DFT results

[r2SCAN] SnZn₂Ti (space group No. 123), (001) surface: surface formation energy = 1.16 J/m^2